Simulation summary

[r2SCAN] Fe₂Ir₃Zn(110) slab (P4/mmm), slab thickness = 5.7 Å (remark: doubtful): work function = 5.02 eV
[HSE12s] θ-TaN (P6̄m2), Ti incorporated on the Ta sublattice, 1 out of 18: density of states within about 0.4 eV of the Fermi level = 0.173 states/eV per atom
[PBEsol] WVS₂Se₂ (Pm), neutral S interstitial, 24 atoms per supercell: density of states within about 0.4 eV of the Fermi level = 0.416 states/eV per atom, spin polarisation near the Fermi level = -3.53 %, net spin moment of the cell = 0.932 μB, largest spin moment on one atom = 0.345 μB
[HSE06] rocksalt GaN, Sb incorporated on the Ga sublattice, 1 out of 27 (remark: doubtful: it includes the strain energy of another functional's geometry): substitution energy = 3.82 eV
[MS0] La₂C₂N₄O (C2/c), Br incorporated on the O sublattice, 1 out of 6 (remark: doubtful: it includes the strain energy of another functional's geometry): substitution energy = 5.70 eV
[r2SCAN] ScNbCo₂Sb₂ (Pmn2₁): hole mass (harmonic mean over directions) = 1.107 m_e
[HSE06] BaCu₂Al(112̄0) slab (R3̄m), slab thickness = 12.8 Å: calculated band gap = 0.00 eV
[PET-OMat-S (machine-learned potential)] NbFeP(010) slab (Pnma), slab thickness = 5.3 Å: surface energy = 2.54 J/m²
[r2SCAN] Hf₄Bi₅Sb₃ (Fmm2): volume = 25.9 Å³ per atom
[HISS] BaMgO2 (P4/nmm), (100) surface, 7.8 Å film: calculated smallest direct gap = 4.472 eV
[HSE06] HfPt₅Al (P4/mmm): density of states within about 0.4 eV of the Fermi level = 0.241 states/eV per atom
[GW (G0W0 from r2SCAN)] TiGeO₄ (P2₁2₁2), Si incorporated on the Ge sublattice, 1 out of 8: calculated widest gap near the Fermi level = 3.952 eV, calculated gap between filled and empty levels = 3.952 eV
[r2SCAN+D3(BJ)-ATM] TiNb₄(001) slab (C2/m), slab thickness = 8.3 Å: surface energy = 2.85 J/m²
[PBEsol] La₂Pd₂O₅ (P4₂/m), In incorporated on the Pd sublattice, 1 out of 8: substitution energy = -0.04 eV
[r2SCAN] Mn₂PdNi₉ (P4/mmm), Fe incorporated on the Mn sublattice, doped with 25% iron: density of states within about 0.4 eV of the Fermi level = 0.789 states/eV per atom, spin polarisation near the Fermi level = -55.44 %, net spin moment of the cell = 26.9 μB, largest spin moment on one atom = 3.598 μB
[PBEsol] TaNbN2 (P-6m2), (11-20) surface, 5.9 Å film: work function = 4.25 eV
[HSE06] La₂Cu₃Si (P6₃/mmc), neutral missing Si atom, 36-atom supercell, referenced to the pure elements (remark: doubtful: it includes the strain energy of another functional's geometry): defect formation energy = 2.75 eV
[PBEsol] CdCo3O4 (Pm-3m) (remark: not the ground state): net moment = 1.11 μB per atom
[PBEsol] TaRh₄ (I4/mmm): density of states within about 0.4 eV of the Fermi level = 1.095 states/eV per atom, shear modulus (Hill average) = 132.7 GPa, Young's modulus (Hill average) = 342.8 GPa, elastic constant C11 = 481.0 GPa, elastic constant C12 = 130.4 GPa, elastic constant C13 = 200.9 GPa
[PBEsol] Al₃In₃P₂As₃Sb (Pmm2): bulk modulus = 64 GPa
[PBEsol] MnAl (Pm-3m): largest spin moment on one atom = 1.847 μB [experiment: MnAl (τ, P4/mmm): ordered moment = 1.94 μB (for Mn)]
[PET-OMat-S (machine-learned potential)] UPt3 (P63/mmc), (0001) surface, 5.0 Å film: surface energy = 1.25 J/m²
[r2SCAN] Nb₂VO₆ (P4₂/mnm), Ta incorporated on the vanadium sublattice, 1 out of 4 (remark: not the ground state): lattice constant a = 4.787 Å, lattice constant c = 9.001 Å, mean distance from the doped site to its 6 nearest neighbours = 1.997 Å, change in volume per atom = 0.148 %
[PBEsol] Ca₂Ga₇Ge (P4̄m2), neutral missing Ga atom (site 3 of 5), 30 atoms per supercell: mean outward shift of the defect site's first shell of neighbours = -0.292 Å, largest shift of a host atom = 0.309 Å
[PBEsol] LaNi₂Al₅(010) slab (Immm), slab thickness = 14.0 Å: work function = 4.04 eV
[MACE-MPA-0+D3(BJ) (machine-learned potential)] CaBiO3 (R3): shear modulus (Hill average) = 42.34 GPa, Young's modulus (Hill average) = 111.3 GPa, elastic constant C11 = 180.5 GPa, elastic constant C12 = 99.14 GPa, elastic constant C13 = 67.36 GPa, elastic constant C33 = 113.4 GPa
[v2-sregTM] K₂Cu₂SiC₃ (I4mm): hole mass (harmonic mean over directions) = 1.062 m_e
[HSE06] HgZn₂Te₃ (Cm), Br incorporated on the Te sublattice (site 1 of 6), 1 out of 18: calculated widest gap near the Fermi level = 1.125 eV, calculated gap between filled and empty levels = 0.000 eV
[r2SCAN] Ag₂GeS₂Se (Cmc2₁): calculated band gap = 0.78 eV
[r2SCAN+D3(BJ)] Hf2S2SeTe (Pm), sheet, 2 layers: mean distance to the nearest neighbour = 2.610 Å, height between the outermost atoms = 9.830 Å, mean spacing of the layers = 6.373 Å
[r2SCAN+D3(BJ)] NbNi₂Te₂Se (P2₁/m), two-dimensional (2D) nanosheet, 1 layer thick: density of states within about 0.2 eV of the Fermi level = 0.413 states/eV per atom
[PBEsol] La₄PS₃ (I4/mmm): volume = 25.0 Å³ per atom